First-principles data

compound	case	theory	remark	result
pristine (100) surface of TiN	reaction LaCp3 → C15H14La* + H* (by C-H scission, on the surface's metal atoms; LaCp3 = tris(cyclopentadienyl)lanthanum) at a full inhibitor layer of aniline (bound by aniline → C6H6N* + ½ H2; 4.5 per nm²), 1.78 nm² surface unit cell	r2SCAN+rVV10	other bonds change too	reacting C-H distance at the transition state 1.46 Å; reacting H-Ti distance at the transition state 2.50 Å; reacting C-Ti distance at the transition state 2.20 Å
amorphous HfO2 with 6.7 OH per nm²	(cyclopentadienyl)tris(dimethylamido)hafnium adsorbed on a full inhibitor layer of 1-hexyne (bound by BuCCH + OH* → C6H9* + H2O; 5.0 per nm²), 1.19 nm² cell	transition-state theory on rev-vdW-DF2//r2SCAN+rVV10	not checked against measurements; one patch of a glass that a learned potential made; with estimated vibrations	Arrhenius activation energy of molecular desorption (250 °C) 0.64 eV; log10 of the rate constant of molecular desorption in s⁻¹ (150 °C) 11.5; log10 of the rate constant of molecular desorption in s⁻¹ (250 °C) 13.0
amorphous SiO$_2$ with 4.1×10¹⁴ OH/cm²	reaction O-H* + MoCl5 → O-MoCl4* + HCl at a full inhibitor layer of (dimethylamino)dimethyl(3,3,3-trifluoropropyl)silane (bound by SiMe2(C2H4CF3)(NMe2) + H* → SiC5H10F3* + C2H7N; 2.1 per nm²), less one molecule per cell,, A = 1.45 nm², P = 10 Pa	transition-state theory on HSE06-D3(BJ)//r2SCAN+rVV10	not checked against measurements; one patch of a glass that a learned potential made; the slab has a lower form; with estimated vibrations	Arrhenius activation energy of the reaction from the adsorbed state (400 °C) 0.87 eV; log10 of the rate constant of the reaction from the adsorbed state in s⁻¹ (400 °C) 6.7; log10 of the reverse rate constant in s⁻¹ (400 °C) 8.0; log10 of the reaction probability per collision (400 °C) -3.9
clean W(110)	MoO2Br2 adsorbed on a full inhibitor layer of bis(dimethylamino)dimethylsilane (bound by SiMe2(NMe2)2 → SiC4H12N* + C2H6N*; 1.3 per nm²), less one molecule per cell,, A = 1.48 nm², P = 10 Pa	transition-state theory on rev-vdW-DF2//r2SCAN+rVV10	not checked against measurements; with estimated vibrations	log10 of the equilibrium fractional coverage by the intact molecule, ignoring reactions (400 °C) 0.0